DFT (PBEsol) gives Cr3OsS4 [P-1, triclinic] a V/N of 13.4 Å^3/atom.
GAM predicts that a 2D slab of ordered Hf0.25Zr0.75Se2 [R-3m, rhombohedral] (2 layers) has a m_h* (harmonic average over directions) of 0.189 m_e.
DFT (PBEsol) gives SrIrIn2 [Cmcm, orthorhombic] an electronic density of states near the Fermi level (within about 0.4 eV) of 0.486 states/eV per atom.
DFT (PBEsol) predicts that Li substituting for Au in LaAuCuGa2 [Cmme] (1 in 6) has an electronic density of states near the Fermi level (within about 0.4 eV) of 0.571 states/eV per atom.
DFT (r2SCAN) gives the (100) surface plane of RaBe2P2 [I4/mmm, tetragonal] (9.4 Å film) a calculated direct gap E_g,dir of 0.478 eV.
DFT (r2SCAN) gives BaSrSnO4 [Cmc21] a V/N of 15.7 Å^3/atom.
DFT (r2SCAN) predicts that the (110) surface plane of A15 W (8.0 Å film) has an electron work function of 4.57 eV. Experiment gives W (Im-3m) a work function of 5.25 eV ((110) face, clean surface).
PET-OMat-S (machine-learned potential) gives RuPtRh4Co2Al8 [P2/m, monoclinic] a ΔH_f of -0.90 eV/atom.
DFT (r2SCAN) gives the (10-10) surface of In4PAs3 [R-3m] (3.4 Å film) (remark: doubtful: it includes the strain energy of another functional's geometry) a surface energy γ of 0.56 J/m^2.
HISS gives the (001) surface plane of Zr6NbRh5 [Immm, orthorhombic] (6.9 Å film) an electron work function of 4.06 eV.
DFT (r2SCAN) gives the (100) surface plane of Rb2PdSSe [Imm2, orthorhombic] (5.6 Å film) an electron work function of 2.99 eV.
GAM predicts that CaAl3Ge [P1, triclinic] has an electronic density of states near the Fermi level (within about 0.4 eV) of 0.410 states/eV per atom.
r2SCAN+rVV10 gives a Se_S^{×} center (site 3 of 3) in TaMoS3Se [P-3m1, trigonal] (36-atom cell, from the pure elements) a formation enthalpy of 0.62 eV.
DFT (LDA) gives a neutral S vacancy in V2S [P4/nmm] (24-atom cell, V-rich) (remark: doubtful: it includes the strain energy of another functional's geometry) a formation enthalpy of 0.90 eV.
DFT (r2SCAN) gives a P_N center in Ti5C4N [R-3m, rhombohedral] (1 in 4) a substitutional energy of 3.48 eV.
PBEsol+D3(BJ) gives a V_Ba^{×} center (3-fold site) in Ba2ZnAsSb [P21/m, monoclinic] (30-atom cell, from the pure elements) (remark: doubtful: it includes the strain energy of another functional's geometry) a formation enthalpy of 5.04 eV.
DFT (r2SCAN) gives Ba3Cu6Si2Ge [C2/m, monoclinic] a V/N of 21.5 Å^3/atom.
MACE-MPA-0 (machine-learned potential) predicts that the (0001) surface plane of NiSe [P63/m, hexagonal] (3.7 Å film) has a surface energy γ of 0.40 J/m^2.
hybrid DFT (HSE06) predicts that a V_Ga^{×} center in GaNbO4 [I41md, tetragonal] (36-atom cell) has a mean outward displacement of first-shell atoms from the defect site of 0.181 Å and a maximum displacement of a host atom from its unrelaxed position of 0.431 Å.
DFT (r2SCAN) gives a neutral Mg vacancy in Mg2Sc3Hf [P4/mmm] (24-atom cell) a mean outward displacement of first-shell atoms from the defect site of -0.009 Å and a maximum displacement of a host atom from its unrelaxed position of 0.047 Å.
DFT (PBEsol) predicts that BaCa2Br6 [P-31m] has a V/N of 35.6 Å^3/atom.
hybrid DFT (HSE06) gives the (11-20) surface plane of Y3Sc2 [R-3m, rhombohedral] (6.8 Å film) (remark: doubtful: it includes the strain energy of another functional's geometry) a surface energy γ of 1.13 J/m^2.
rev-vdW-DF2 predicts that a Ti_Sc center (site 3 of 4) in YSc7N8 [Pmmm, orthorhombic] (1 in 14) (remark: doubtful: it includes the strain energy of another functional's geometry) has a substitutional energy of 0.41 eV.
DFT (PBEsol) predicts that a Co_Fe center in Fe2AlGe [Fm-3m, cubic] (1 in 16) has a unit-cell edge length a of 5.654 Å, an average distance from the impurity site to the 8 nearest atoms of 2.460 Å and a ΔV/V (per-atom volumes) of -0.043 %.
DFT (r2SCAN) predicts that a V_Ta^{×} center in TaRu2Pt [P4/mmm, tetragonal] (32-atom cell) has a mean outward displacement of first-shell atoms from the defect site of -0.022 Å and a maximum displacement of a host atom from its unrelaxed position of 0.031 Å.
DFT (PBEsol) gives the (100) surface plane of CrB-type MnB (4.4 Å film) a surface energy γ of 3.93 J/m^2.
r2SCAN+rVV10 predicts that a C_i^{×} center in Ti2C [P-3m1, trigonal] (27-atom cell) has an electronic density of states near the Fermi level (within about 0.4 eV) of 0.638 states/eV per atom.
PBEsol+U gives the (001) surface plane of scheelite-type UGeO4 (8.2 Å film) a magnetization M of 0.33 μ_B/atom.
DFT (r2SCAN) gives a Cu_Au^{×} center in PtAu2Cu4 [I4/mmm, tetragonal] (28-atom cell, from the pure elements) a formation enthalpy of 0.34 eV.
HISS predicts that InGaNSb [Pmn21, orthorhombic] has a calculated bandgap energy of 0.00 eV.
DFT (LDA) gives TaSe3 [P21/m, monoclinic] an electronic density of states near the Fermi level (within about 0.4 eV) of 0.200 states/eV per atom.
hybrid DFT (HSE06) predicts that the (001) surface plane of Sr2SnS3 [C2/c, monoclinic] (15.9 Å film) has a VBM depth below vacuum of 3.88 eV.